DFT results

## non-crystalline GeO2, reaction Ge-O + H2O → Ge-OH + H-O of one molecule with one Ge-O bond, a single typical 1.76 Å bond between the attacked Ge (bound to 4 O) and the leaving O (bound to 2 Ge, bond angle 126°)
r2SCAN+rVV10 results
remark: a learned potential made the glass; the highest of 2 saddles
ZPE correction to the TS energy (relative to the gas-phase molecule and the empty glass): 0.01 eV

## non-crystalline HfSiO4, reaction Si-O + H2 → Si-H + H-O of one molecule with one Si-O bond, one representative site: d(Si–O) = 1.65 Å, attacked Si neighbors 4 O, leaving O neighbors 1 Si + 2 Hf, ∠Si–O–X = 95°, 127° from this bond
r2SCAN+rVV10 results
remark: a learned potential made the glass; other bonds change too; a higher saddle may lie on the way
ZPE correction to the TS energy (relative to the gas-phase molecule and the empty glass): 0.15 eV

## amorphous ZrO2, reaction Zr-O + H2O → Zr-OH + H-O of one molecule with one Zr-O bond, at one 2.02 Å bond picked as typical, with the attacked Zr bonded to 7 O, and the leaving O to 3 Zr at angles of 107° and 145° to the bond
r2SCAN+rVV10 results
remark: a learned potential made the glass; other bonds change too; rough, as the saddle's unstable mode wasn't resolved; the attacked bond doesn't fully break
ZPE correction to the TS energy (relative to the gas-phase molecule and the empty glass): 0.10 eV

## borophosphosilicate glass (Si28B6P4O75, B:P:Si = 3:2:14), reaction P-O + NH3 → P-NH2 + H-O of one molecule with one P-O bond, one representative 1.56 Å P–O bond in a 151° P–O–Si linkage, with 4 O ligands on the attacked P and 1 P and 1 Si on the leaving O
r2SCAN+rVV10 results
remark: the glass is a bond-switching model; the highest of 2 saddles; the H passes by way of another atom; a higher saddle may lie on the way
ZPE correction to the TS energy (relative to the gas-phase molecule and the empty glass): 0.00 eV

## hydrogenated a-SiCN containing 39 atom % H (Si36N22C28H54 supercell), reaction Si-N + HCl → Si-Cl + H-N of one molecule with one Si-N bond, at one 1.77 Å bond picked for a low transition state, with the attacked Si bonded to 1 H, 1 N and 2 C, and the leaving N to 1 H and 2 Si at angles of 114° and 121° to the bond
r2SCAN+rVV10 results
remark: the glass is a bond-switching model; the highest of 2 saddles; a higher saddle may lie on the way
ZPE correction to the TS energy (relative to the gas-phase molecule and the empty glass): 0.06 eV

## clean Si(001)-2×1, with one Sb atom just under the site, reaction AsH3(g) → AsH2* + H* (dissociative adsorption) at the two atoms of one dimer (bare Si and bare Si), 2.36 nm² cell
r2SCAN+rVV10 results
ZPE(TS) − ZPE(separated reactants): -0.01 eV
zero-point vibrational energy (ZPVE) correction to the reaction energy of the product relative to the separated reactants: 0.07 eV

## amorphous SiOCN with 11% H (modelled as Si40O40N18C10H14), reaction Si-N + HF → Si-F + H-N of one molecule with one Si-N bond, at one 1.72 Å bond picked as typical, with the attacked Si bonded to 2 O and 2 N, and the leaving N to 3 Si at angles of 118° and 118° to the bond
r2SCAN+rVV10 results
remark: the glass is a bond-switching model; other bonds change too; the highest of 2 saddles; rough, as the saddle's unstable mode wasn't resolved; the attacked bond doesn't fully break
ZPE correction to the TS energy (relative to the gas-phase molecule and the empty glass): 0.12 eV

## amorphous Y2Si2O7, reaction Y-O + H2O → Y-OH + H-O of one molecule with one Y-O bond, at one 2.19 Å bond picked as typical, with the attacked Y bonded to 7 O, and the leaving O to 1 Si and 2 Y at angles of 108° and 141° to the bond
r2SCAN+rVV10 results
remark: a learned potential made the glass; other bonds change too; the attacked bond doesn't fully break
ZPE correction to the TS energy (relative to the gas-phase molecule and the empty glass): 0.03 eV
zero-point energy correction to the reaction energy (relative to the free gas and the empty glass): 0.14 eV

## amorphous GeS2, reaction S-S + HF → S-F + H-S of one molecule with one S-S bond, at one 2.05 Å bond picked as typical, with the attacked S bonded to 1 S and 1 Ge, and the leaving S to 2 S at an angle of 107° to the bond
r2SCAN+rVV10 results
remark: a learned potential made the glass; other bonds change too; the highest of 2 saddles; a higher saddle may lie on the way
ZPE correction to the TS energy (relative to the gas-phase molecule and the empty glass): -0.06 eV

## amorphous Si4O5N2, reaction Si-O + HF → Si-F + H-O of one molecule with one Si-O bond, at one 1.64 Å bond picked for a low transition state, with the attacked Si bonded to 3 O and 1 N, and the leaving O to 2 Si at an angle of 125° to the bond
r2SCAN+rVV10 results
remark: a learned potential made the glass; the attacked bond doesn't fully break
ZPE correction to the TS energy (relative to the gas-phase molecule and the empty glass): -0.02 eV
zero-point energy correction to the reaction energy (relative to the free gas and the empty glass): 0.11 eV

## β-Si3N4(0001) with 6.0 OH and 6.0 NH per nm², carrying the product of O-H* + MoO2(acac)2 → O-MoO2(acac)* + Hacac, reaction MoO2(acac)* + H2 → MoHO2* + Hacac, simulation cell cross-section 1.50 nm²
r2SCAN+rVV10 results
remark: the slab has a lower form
ΔZPE‡ relative to the separated reactants: 0.13 eV

## SiBCN (amorphous, 8 at% H, model formula Si28B24N54C8H10), reaction B-N + H2 → B-H + H-N of one molecule with one B-N bond, at one representative 1.46 Å bond, attacked B coordinated to 2 N and 1 C, leaving N coordinated to 2 B and 1 Si at 113° and 137° to that bond
r2SCAN+rVV10 results
remark: the glass is a bond-switching model; other bonds change too; this glass's gap and easiest reactions may be those of defects
ZPE correction to the TS energy (relative to the gas-phase molecule and the empty glass): 0.17 eV